DFT results

- Zn16Sn16BiAs8P23 [P2]: r2SCANh computed band gap 1.4 eV